Simulation summary

compound, case, method, remark, result
ligand-exchange pathway from TaCl5 + AlI3 to TaCl4I + AlClI2 in the gas phase, -, CCSD(T)//ωB97X-D3(BJ), not checked against measurements, ΔH of reaction at 298 K 0.0 kJ mol⁻¹
the gas-phase reaction SiH3(NSi2H6) → SiH2 + disilazane, NSi2H6: disilylamido, r²SCAN-D4//PBE0-D3(BJ), not checked against measurements, enthalpy change of the reaction at 298 K 301.3 kJ mol⁻¹
ligand-exchange pathway from TaI5 + Al(CH3)3 to Ta(CH3)I4 + Al(CH3)2I in the gas phase, -, CCSD(T)//ωB97X-D3(BJ), not checked against measurements, ΔH of reaction at 298 K -32.5 kJ mol⁻¹
the gas-phase ligand exchange Mo(CH2CHCH2)Cp(CO)2 + Zn(C2H5)2 → Mo(C2H5)Cp(CO)2 + Zn(CH2CHCH2)(C2H5), -, PBE0-D3(BJ)//ωB97X-D3(BJ), not checked against measurements, ΔH of reaction at 298 K 99.4 kJ mol⁻¹
gas-phase reaction Al(CH3CH(CH3)O)(C2H5)2 → Al(C2H5)2(CH3) + CH3CHO, -, CCSD(T)//PBE0-D3(BJ), not checked against measurements, molar reaction enthalpy at 298 K 181.5 kJ mol⁻¹
homogeneous gas-phase protolytic reaction between GaF3 and HCl producing GaClF2 and HF, -, PW6B95-D3(BJ)//ωB97X-D3(BJ), -, ΔH of reaction at 298 K -34.4 kJ mol⁻¹
vapor-phase conversion of Rh(CH2CHCH2)(CO)2 into Rh(CH2CHCH2)(SiH2Cl)Cl(CO)2 via SiH2Cl2 oxidative addition, -, PBE0-D3(BJ)//ωB97X-D3(BJ), "the same calculation in ωB97M-V missed its lab check on transition metals' reaction enthalpies; a species has a lower, rearranged form", ΔH of reaction at 298 K 19.8 kJ mol⁻¹
gas-phase reaction ReO3Et → ReO3H + C2H4, -, ωB97M-V//PBE0-D3(BJ), not checked against measurements, enthalpy change of the reaction at 298 K 136.6 kJ mol⁻¹; G(products) − G(reactants) at 298 K and 1 bar 93 kJ mol⁻¹; G(products) − G(reactants) at 500 K and 1 bar 63 kJ mol⁻¹; G(products) − G(reactants) at 700 K and 1 bar 33 kJ mol⁻¹
gas-phase reaction SiEtCl3 → SiHCl3 + C2H4, -, ωB97M-V//PBE0-D3(BJ), not checked against measurements, enthalpy change of the reaction at 298 K 150.1 kJ mol⁻¹; G(products) − G(reactants) at 298 K and 1 bar 106 kJ mol⁻¹; G(products) − G(reactants) at 500 K and 1 bar 75 kJ mol⁻¹; G(products) − G(reactants) at 700 K and 1 bar 45 kJ mol⁻¹
the gas-phase reaction Rh(hfac)(CO)2 + NH3 → Rh(NH2)(CO)2 + Hhfac, hfac: hexafluoroacetylacetonato, ωB97M(2)//PBE0-D3(BJ), not checked against measurements, enthalpy change of the reaction at 298 K 175.4 kJ mol⁻¹
the gas-phase reaction Mg(thd)2 + NH3 → Mg(NH2)(thd) + Hthd, "thd: 2,2,6,6-tetramethyl-3,5-heptanedionato", r²SCAN-D4//PBE0-D3(BJ), not checked against measurements, enthalpy change of the reaction at 298 K 197.6 kJ mol⁻¹
gas-phase reaction MoO2(acac)2 → MoO2(CH3C(O)CHC(CH2)O) + Hacac, "Hacac: acetylacetone (enol), acac: acetylacetonate", ωB97M-V//PBE0-D3(BJ), not checked against measurements, molar reaction enthalpy at 298 K 201.0 kJ mol⁻¹